Computed values

[MACE-MPA-0 (machine-learned potential)] TiSiC2(10-10) surface (P6_3mc), 8.4 Å thick: surface formation energy = 1.9 J/m^2
[WC] Mn-Al compound MnAl12 (Im-3): average DOS within approximately ±0.4 eV of the Fermi level = 0.293 states/eV per atom
[PET-OMat-S (machine-learned potential)] Y2Re2AlSb (Amm2), (010) surface, 6.3 Å film: surface formation energy = 1.7 J/m^2
[WC] Ta-Nb compound TaNb3 (Fm-3m), (110) face, 11.7 Å thick: average DOS within approximately ±0.2 eV of the Fermi level = 1.444 states/eV per atom
[PET-MAD-S 1.6 (machine-learned potential)] tantalum molybdenum nitride TaMoN2 (P-3m1): elastic stiffness c44 = 249.4 GPa
[PBE+D3(BJ)] AgAlSSe (Cc): volume = 22 A^3/atom
[PBEsol] GeSi5(010) surface (Imm2), 5.8 Å film with H-terminated surfaces: electron affinity = 3.3 eV
[PBEsol] Ag4Mg2Ge2Te7S (P1): alloy formation enthalpy from the Ama2 parent compounds Ag2MgGeS4 and Ag2MgGeTe4 = 9.774 meV/atom
[LDA] tin platinum selenide SnPtSe4 (P-3m1), Bi(Pt) center, site fraction 1/4: average DOS within approximately ±0.4 eV of the Fermi level = 0.318 states/eV per atom
[LDA] HfNbC2 (Pmmn) (remark: doubtful: it includes the strain energy of another functional's geometry): E_f = -0.8 eV/atom
[PET-OMat-S (machine-learned potential)] Fe-Pt-Ni compound Fe2PtNi (Pmmm), (110) face, 8.5 Å thick: surface formation energy = 1.9 J/m^2
[PBE+D3(BJ)] Ag-Al compound AgAl (P-6m2), (11-20) face, 8.9 Å thick: E_vac − EF = 4.1 eV
[PBEsol] Ga4P3As (Amm2), neutral Ga(P) center (site 1 of 2), supercell size: 32 atoms (remark: doubtful): total magnetic moment per cell = 0.366 μB, maximum atom-resolved spin moment = 0.038 μB
[SevenNet-l3i5 (machine-learned potential)] Co (Fm-3m), Au substituting for Co, 1 in 27: energy of substitution = 1.0 eV
[SevenNet-l3i5+D3(BJ) (machine-learned potential)] beta-AlGaO3(100) surface, 11.8 Å thick: surface formation energy = 0.7 J/m^2
[PBEsol] Ir-Rh-Pd compound IrRhPd2 (C2/m), (010) face, 8.1 Å thick: mean nearest-neighbour (NN) spacing = 2.602 Å, distance between the top and bottom atomic planes of the slab = 6.840 Å, minimum atomic pair distance r_min = 2.520 Å
[r²SCAN] hafnium zirconium sulfide Hf2Zr3S10, As(S) center (site 1 of 5) in a sheet, As doping level: 5% (remark: doubtful): total magnetic moment per cell = 0.333 μB, maximum atom-resolved spin moment = 0.090 μB
[optB86b-vdW] MoGe2 (Pnma), (100) surface, 12.6 Å film: E_vac − EF = 4.9 eV
[PBEsol] CsCl-type PdIn(110) surface, 13.8 Å thick: average DOS within approximately ±0.2 eV of the Fermi level = 0.418 states/eV per atom
[LDA] Cs3OCl (P6_3/mmc): E_f = -1.8 eV/atom
[SevenNet-l3i5 (machine-learned potential)] InGaNSb(11-20) surface (R3m), 5.8 Å thick: surface formation energy = 0.4 J/m^2
[PET-OMat-S (machine-learned potential)] fcc nickel hydride: E_f = -0.1 eV/atom; vs experimental value: formation enthalpy = -4.4 kJ/mol
[r²SCAN] zirconium hafnium nitride Zr3Hf3N8 (Imm2), neutral Hf(i) center, supercell size: 28 atoms: computed largest spacing between adjacent energy levels near the Fermi level = 0.954 eV, computed E_LUMO − E_HOMO = 0.000 eV
[PBE] FeCo3PdNi3 (P4mm) (remark: doubtful): c = 7.136 Å